DFT-r2SCAN run on Te-substituted Si₃Ge (P-4m2, 1.04% of Si atoms replaced, dopant density 3.8×10²⁰ cm⁻³), ordered alloy, neutral dopant supercell, mm2 site bonded to 2 Si and 2 Ge, cell not relaxed after doping (undoped r2SCAN lattice) (remark: not checked against measurements; another form is close in energy, and other methods may prefer it) finished: mean nearest-neighbour distance of tellurium = 2.673 Å, shortest bond length around Te = 2.635 Å, maximum nearest-neighbour distance of Te = 2.712 Å, off-site displacement of the tellurium atom = 0.01 Å, mean undoped-host bond length at the substitution site = 2.379 Å
DD-r2SCAN run on zinc blende ZnSe (#216), substitutional Ti impurity at the Zn site (Ti_Zn), lowest-energy structure taken separately for each charge (remark: not checked against measurements) finished: relaxation volume ΔV_rel of the +1 charge state, Fermi energy at the valence band edge = 9.7 Å^3, defect relaxation volume in charge state +1 at EF = E_CBM = 20.9 Å^3, min. slope of formation energy vs. (001) biaxial tensile strain across orientational variants of the defect, q = +1, EF = VBM = -40 meV/%, biaxial strain coefficient of the defect formation energy ((001) plane, tensile positive), highest value over all orientations, charge state +1, Fermi energy at the valence-band edge = -20 meV/%, rate of change of the formation energy with uniaxial-stress tensile strain along [110], q = +1, Fermi energy at the valence band edge, lowest value over orientations = -20 meV/%, max. dE_f/dε over orientations (uniaxial stress ∥ [110], tensile ε > 0, q = +1, EF = E_VBM) = -10 meV/%
HSE06-D3(BJ) on r2SCAN+rVV10 geometries run on bilayer of HfSSe (S-Hf-Se from the bottom) on HfSSe (Se-Hf-S from the bottom) midway between AcB CaB and AcB AbC stacking, stacking listed bottom to top, anions in uppercase (remark: not checked against measurements; sensitive to the layer spacing, which this method didn't relax) finished: energy relative to AcB CaB stacking = 18.06 meV per unit cell
DFT-r2SCAN run on C dangling bond (backed by three C, a C on a Si site of the top layer) with added O near the interface of SiO2 on the polar faces of 4H-SiC (model 4), 1.1 Å deep in 4H-SiC, interface 1, Si-face (0001) 4H-SiC/SiO₂ (remark: one site in one model; the site was built around H, so may be tight; a lower structure may be missing; the defect moves or rebonds away from this site; not checked against measurements) finished: reaction energy ΔE for passivation with O₂ molecules as the atom reservoir (ΔE < 0 if exothermic, EF at midgap in 4H-SiC) = -1.85 eV, passivation reaction energy (negative if exothermic) from H2O, releasing H2 (Fermi level at mid-gap of 4H-SiC) = 0.64 eV
r2SCAN ΔSCF on r2SCAN+rVV10 geometries run on aminated monoclinic HfO₂(001) (bridging NH₂: 3.8 nm⁻², bridging OH: 3.8 nm⁻²), O atom (bonded to Ru, and to Hf of the surface) of intact adsorbed RuO4, coverage = 0.95/nm2 (remark: not checked against measurements; the surface is metastable, as it has a lower form) finished: initial-state component of the O 1s binding energy shift with respect to O bound to Ru in gaseous RuO₄ = -0.36 eV
DFT-HSE06 run on monoclinic InGaZnO₄ (IGZO) (#10), complex of a native O interstitial and a substitutional Al impurity at the Zn site (Oᵢ–Al_Zn), no cation disorder, net spin moment 0 μB in charge state +1 and 1 μB in charge state 0, charge state +1 being a metastable configuration (remark: a lower electronic state was found; one charge is never the lowest (negative U); one vibration describes it poorly; from an extrapolated curve; such values missed their lab check) finished: dimensionless Huang–Rhys coupling constant S for the defect relaxing in charge state 0 from its charge +1 geometry = 110
r2SCAN+rVV10 run on short-circuited TiC(111)/ZnO(0001)/TiC(111) capacitor with a wurtzite film and C-terminated electrodes, thickness: 8 cation planes, electrodes: TiC (B1) strained to the film, model: abrupt single-domain, plane numbering: along P (remark: not checked against measurements; the electrode is strained by up to 5.7%; an electrode reconstructed) finished: out-of-plane polar cation–anion displacement δz in cation plane 7 = 0.63 Å, out-of-plane polar cation–anion displacement δz in cation plane 8 = 0.67 Å
rev-vdW-DF2//r2SCAN+rVV10 run on amorphous SiO₂ with a surface OH density of 4.1 nm⁻², reaction O-H* + MgCp2 → O-Mg(C5H5)* + CpH (first ligand exchange), 1.45 nm² surface cell (remark: r2SCAN+rVV10 missed its lab check on barriers; a higher saddle may lie on the way; one patch of a glass that a learned potential made; the reference surface relaxed to a lower form) finished: activation energy Ea measured from the adsorbed state = 0.11 eV, relative energy of the TS (separated reactants = 0) = -0.98 eV, reverse activation barrier Ea,r with respect to the adsorbed products = 0.55 eV, largest energy rise from any state to any later state along the reaction coordinate, including product desorption = 0.62 eV
CCSD(T)//ωB97X-D3(BJ) run on gas-phase proton-transfer reaction B(CH₃)(OCH₃)₂ + CH₃OH → B(OCH₃)₃ + CH₄ finished: ΔrH(298 K) = -124.8 kJ mol⁻¹
DFT-PBEsol run on bare Mo(110), band of the Mo-N stretch of NH2 bonded to Mo and N (mixed with the skeletal bend at NH bonded to two Mo and N; antisymmetric Mo-N stretch of NH bonded to two Mo and N; one mode per cell) at the reacting site after the step N2H4 → NHNH2* + H* (N2H4 dissociates at a bond to H), 1.1 nm² cell (remark: the product may have lower forms) finished: bond length averaged over the stretching bonds = 2.252 Å
ωB97X-D3(BJ) run on transition state of the gas-phase protolysis MoO2(acac)2 + HCOOH → MoO2(HCOO)(acac) + Hacac, singlet path; Hacac: acetylacetone (enol), acac: acetylacetonate finished: imag. freq. (abs. value) = 899 cm^-1, sum of Hirshfeld charges on the atoms of the first reactant = 0.10 e
HISS + transition-state theory with a kT/h prefactor run on an O vacancy near the interface of amorphous Hf0.5Zr0.5O2 on amorphous SiO2, 1.3 Å into the amorphous Hf0.5Zr0.5O2 from interface 2, total charge +1, reaction: H in the O vacancy → the vacancy + H on a nearby anion (remark: one path at one site in one model; not checked against measurements) finished: base-10 logarithm of the zero-point-corrected forward rate in s⁻¹ at 125 °C = -23.6, base-10 logarithm of the zero-point-corrected forward rate in s⁻¹ at 400 °C = -8.5, log10 of the ZPE-corrected reverse rate constant in s⁻¹ at 125 °C = 8.0, log10 of the ZPE-corrected reverse rate constant in s⁻¹ at 400 °C = 10.3
DFT-r2SCAN run on tetragonal Al₃Ti (titanium trialuminide) (#139), unsupported nanowire of diameter 0.47 nm with its axis along [110], made, tI8 D0₂₂ lattice, 6 atoms per period, as Al₄Ti₂, at 300 K, current parallel to the wire (remark: not checked against measurements; partly reconstructed from the ideal cut; magnetic here, unlike the bulk, perhaps spuriously; another spin state competes) finished: ballistic conductance at E − EF = -0.2 eV = 1.20 G₀, ballistic conductance at E − EF = -0.1 eV = 0.0873 G₀, ballistic conductance at E − EF = +0.1 eV = 0.0871 G₀, ballistic conductance at E − EF = +0.2 eV = 0.770 G₀
HISS run on an N dangling bond (backed by two Si) near the interface of Si3N4 on the polar faces of Al0.25Ga0.75N, 2.4 Å into the amorphous Si3N4 from interface 2, the N face, (000-1), of Al0.25Ga0.75N against Si3N4, total charge 0, reaction: N-H + H′2 → N-H′ + HH′ (remark: one path at one site in one model; an end point may not be fully relaxed; more than one step, with one saddle converged; not checked against measurements) finished: forward reaction barrier = 1.24 eV
LAK on r2SCAN geometries run on In₂O₃ with an amorphous structure, H atom (neighbours In at 1.90 Å (which has 5 O), In at 1.92 Å (5 O), In at 2.37 Å (5 O); nearest O at 2.60 and 2.72 Å) at an O vacancy holding one H (charge +1; as H on metal; the missing O was bonded to 4 In; nearest metals In at 2.0 Å, In at 2.1 Å, In at 2.2 Å, In at 2.9 Å and In at 3.5 Å) (remark: such values missed their lab check, which had only other elements; a learned potential made the glass) finished: ²H quadrupolar coupling constant (C_Q) = 0.061 MHz, EFG asymmetry parameter η = 0.37
rev-vdW-DF2 on r2SCAN+rVV10 geometries run on amorphous LaAlO3, one N2 molecule, at one cell's bottleneck, in a ring of 5 Al and 5 O atoms, centred 1.68 Å from the nearest atom of the undisturbed glass, closest contact N to O 2.39 Å (remark: not checked against measurements; a learned potential made the glass; bonds of the glass change) finished: ETS − E_gas for permeation (TS: highest point of the easiest path through the glass, gas: free-gas reference state) = 2.55 eV, diffusion activation energy ED (maximum along the most favourable pathway through the glass, measured from the most stable site) = 1.93 eV
optB86b-vdW on r2SCAN geometries run on orthorhombic ZrSi₂ (zirconium disilicide) (#63), substitutional Co impurity at the Zr site (Co_Zr) (remark: not checked against measurements) finished: heat of solution of cobalt (references: bulk Co and bulk Zr) = 2.89 eV
PBEsol ΔSCF on r2SCAN+rVV10 geometries run on hydroxylated monoclinic ZrO2(-111), with 4.5 bridging OH per nm², C atom (bonded to H and 2 N) of intact adsorbed imidazole, coverage 0.75 per nm² (remark: not checked against measurements) finished: core-level C 1s binding-energy shift (relative to C bonded to H and 2 N in gaseous imidazole) = -0.45 eV
ωB97M-V//ωB97X-D3(BJ) run on the gas-phase protolysis BBr2F + HF → BBrF2 + HBr (remark: this method missed its lab check on activation energies) finished: enthalpy barrier at 298 K with respect to the free reactants on the singlet potential energy surface = 41.3 kJ mol⁻¹
rev-vdW-DF2 run on the reaction CoCp(CO)2* → CoCp(CO)* + CO* on Si-terminated CoSi2(111) precovered with 8.1 Cl per nm², 1.49 nm² cell (remark: the surface itself rearranges) finished: r(Co···C) of the scissile bond in the transition structure = 2.85 Å, magnitude of the TS imaginary frequency with the slab atoms held fixed = 101 cm^-1, net atomic Bader charges summed over the adsorbate in the transition state = 0.62 e, change in forward activation energy on including zero-point energy = -0.06 eV
TASK run on Si vacancy near the interface of an Al₂O₃ layer on 4H-SiC(0001), depth 5.9 Å in 4H-SiC from interface 1, Si-face (0001) 4H-SiC/Al₂O₃, 4-fold C-coordinated site (remark: one site in one model; the defect moves or rebonds away from this site; the same calculation in HSE06 missed its lab check) finished: U_eff = E(q+1) + E(q−1) − 2E(q) at q = +1 = 0.74 eV, U_eff = E(q+1) + E(q−1) − 2E(q) at q = 0 = -0.80 eV, U_eff = E(q+1) + E(q−1) − 2E(q) at q = -1 = 0.98 eV
r2SCAN on r2SCAN+rVV10 geometries run on free-standing HfO₂ slab (parent phase: monoclinic P21/c, orientation: (001), cation layers: 6), bare 2×1 supercell of 53 Å² with 1 Ce substituting for Hf, dopants in the surface cation layer (remark: not checked against measurements) finished: ΔE_sol per Ce, C1 CeO₂ → m-HfO₂ = -0.486 eV per Ce, doping-induced change in the vacuum level difference (dopant-side surface minus opposite surface) = -0.72 eV
RPBE//r2SCAN+rVV10 run on Ge(100)-(2×1), with one H on each dimer atom, reaction Ge-H* + WF6 → Ge-F* + WHF5 (ligand's swap with surface hydrogen), 1.28 nm² cell (remark: not checked against measurements; a higher saddle may lie on the way) finished: Ea from the adsorbed state = 1.26 eV, saddle-point energy relative to the separated reactants = 1.46 eV, Eb,rev referenced to the adsorbed products = 0.12 eV, overall barrier height, largest energy difference between any state and a later, higher one, counting desorption = 1.46 eV
r2SCAN+rVV10//rev-vdW-DF2 run on the reaction Al(CH3)3* → Al(CH3)2* + CH3* on Ru(10-15) precovered with 2.4 Me-amd per nm², 1.69 nm² cell, Me-amd: N,N'-dimethylacetamidinate (remark: the same calculation in rev-vdW-DF2 missed its lab check on clean surfaces' barriers; an adsorbed state may be short-lived; it may split as it lands; the barrier may be far too high, as the path may not begin at the reactant's lowest pose) finished: activation energy from the adsorbed reactant = 0.54 eV
HSE06-D3(BJ) on r2SCAN+rVV10 geometries run on antiparallel bilayer of CdI2-type ZnBr2 on SnSe2 sliding from AbC AcB to AbC BaC stacking, sites labeled bottom to top, uppercase for anions and lowercase for cations, strained to the same lattice parameter (remark: not checked against measurements) finished: electrostatic potential step change (top − bottom, in vacuum) = -9.5 mV, switchable vertical polarization in 2D (half the absolute difference in areal dipole density between the two states) = 0.042 pC/m
B2GP-PLYP-D3(BJ)//ωB97X-D3(BJ) run on gas-phase dissociative electron attachment e⁻ + PdH(hfac) → PdH⁻ + hfac, hfac: hexafluoroacetylacetonato (remark: not checked against measurements) finished: thermochemical threshold at 0 K = 1.75 eV
r2SCAN+rVV10 run on vacancy-compensated, anion-doped Pca2₁ ZrO₂ with N on 3.12% of anion sites and 1.56% of O sites empty, Zr₃₂O₆₁N₂ supercell in its lowest-energy orientation, clamped to the 0% biaxially strained (001) plane of the polar phase finished: Bader charge of Zr (average) = 2.67 e, Bader charge of O (average) = -1.35 e, Bader charge of N (average) = -1.69 e
DFT-r2SCAN run on amorphous In-Zn-O with In:Zn = 2:1, Zn atom (bonded to 4 O; to 5 O without the defect; 2.35 Å from the defect) at an O vacancy holding two H (charge 0; as two H on metals; the missing O was bonded to 1 In and 2 Zn; nearest metals Zn at 2.0 Å, In at 2.1 Å, Zn at 2.3 Å, In at 3.4 Å and In at 3.4 Å) (remark: such values missed their lab check; a learned potential made the glass) finished: C_Q (e²qQ/h) of ⁶⁷Zn = 35.9 MHz, EFG asymmetry parameter η = 0.58
optB88-vdW//rev-vdW-DF2 run on splitting of adsorbed SiH₄ into adsorbed SiH₃ and one hydrogen adatom on Si-terminated TaSi₂(101̄2) with silicon predeposited at an areal density of 11.8 atoms/nm², 1.53 nm² surface supercell (remark: not checked against measurements) finished: reaction energy relative to isolated adsorbed species, without coadsorbate interactions = -1.07 eV
HSE06 on r2SCAN geometries run on amorphous indium gallium zinc oxide with an atomic ratio of In:Ga:Zn = 1:4:1, O atom (bonded to 2 In and 1 Ga; to 2 In and 2 Ga without the defect; 3.78 Å from the defect) at interstitial H (charge -1; as H on metal; nearest metals In at 1.8 Å, In at 3.0 Å, Ga at 3.1 Å, Ga at 3.2 Å and Ga at 3.2 Å) (remark: such values missed their lab check; a learned potential made the glass; usually not the lowest form at this charge; includes a lasting rearrangement of the glass; the sign means little, as η is near 1) finished: ¹⁷O C_Q = 2.81 MHz
ωB97X-D3(BJ) run on the product complex of the gas-phase ligand exchange TiI4 + In(CH3)3 → Ti(CH3)I3 + In(CH3)2I, singlet finished: ΔS(298 K, 1 bar) relative to separated reactants = -158.5 J/(mol K), additional inter-reactant I–In bond distance = 2.83 Å, Mayer bond index of the additional I–In bond joining the two reactants = 0.52, sum of Hirshfeld charges on the atoms of the first reactant = -0.10 e
DFT-HSE06 run on HfSiO4 (I41/amd), P on Si's site next to Si on Hf's site, in its lowest form at each charge (remark: the supercell may bias an open shell's anisotropy; its two charges lie on unlike sites or axes; a charge isn't stable at this strain; not checked against measurements) finished: Fermi level above EV at which the stable charge state changes between 0 and -1, with -2% biaxial strain in the (001) plane = 5.615 eV